First-principles data

compound & space group & case & measured & method & remark & result \\
\hline
cubic MoFe3Te4 & P-43m & - & - & DFT-PBEsol & - & total magnetic moment per atom 0.98 μB per atom \\
tetragonal WTa5Al2 & P-4m2 & - & - & EAM (force field) & - & minimum optical phonon frequency ω_min at the Γ point (imaginary modes negative) 72.63 cm-1 \\
Mn3Pd5 & P4/mmm & spins ferromagnetic & Mn3Pd5 (orthorhombic, Cmmm): ordered moment = 3.4 μB (powder, for Mn, other of two inequivalent Mn sites, neutron diffraction) & DFT-PBEsol & - & average DOS within approximately ±0.4 eV of the Fermi level 0.621 states/eV per atom; spin polarization ratio near the Fermi energy 1.42 %; largest atomic spin magnetic moment 3.819 μB \\
hexagonal CuCNS & P63mc & -4.5% [11-20] uniaxial strain, lateral dimensions fixed & - & DFT-PBEsol & - & hole effective mass (harmonic mean over directions) 0.750 m0; ΔE vs. the undeformed cell 7.208 meV/atom; uniaxial stress σ (positive in tension) -2.989 GPa \\
tetragonal PtNiAl2 & P4/mmm & 67% unlike-species pairs, P4/mmm ordering & - & DFT-PBEsol & - & mean atomic volume 13.2 Å³/atom \\
rhombohedral Cd2SSe & R-3m & - & - & SevenNet-0 (machine-learned potential) & - & mean atomic volume 22.3 Å³/atom \\
monoclinic NiCo2Se4 & - & - & - & DFT-PBEsol & - & average DOS within approximately ±0.2 eV of the Fermi level 0.641 states/eV per atom \\
hexagonal HoFe3Cu2 & P6/mmm & - & - & LDA (VWN) & - & average DOS within approximately ±0.2 eV of the Fermi level 3.524 states/eV per atom; spin polarization ratio near the Fermi energy 7.05 %; largest atomic spin magnetic moment 1.949 μB \\
CdB2GeO6 & R-3 & - & - & hybrid DFT (HSE06) & - & calculated lowest direct band-gap energy E_dir 5.766 eV \\
orthorhombic Ca8Bi3SbO2 & Amm2 & - & - & hybrid DFT (HSE06) & - & calculated VBM–CBM gap 1.52 eV \\
rhombohedral ScFeCr2O6 & R3 & - & - & LAK & not the ground state; doubtful: it includes the strain energy of another functional's geometry & ΔEf -2.65 eV atom⁻¹ \\
monoclinic TaPtSe4 & P2/m & - & - & r²SCAN+D3(BJ) & - & mean atomic volume 22.7 Å³/atom \\
Ca7In3O2 & Cmmm & at 0.5 GPa & - & SCAN+rVV10 & - & average DOS within approximately ±0.4 eV of the Fermi level 0.307 states/eV per atom \\
monoclinic MgLaAu2Zn2 & C2/m & - & - & r²SCAN+SOC & - & mean atomic volume 20.4 Å³/atom \\
monoclinic CCl3F3Si & C2/m & P = 6 GPa & - & optB88-vdW & - & minimum optical phonon frequency ω_min at the Γ point (imaginary modes negative) 22.10 cm-1 \\
orthorhombic Mg2AuInS4 & Fmm2 & - & - & PET-OMAD-S (machine-learned potential) & - & mean atomic volume 22.9 Å³/atom \\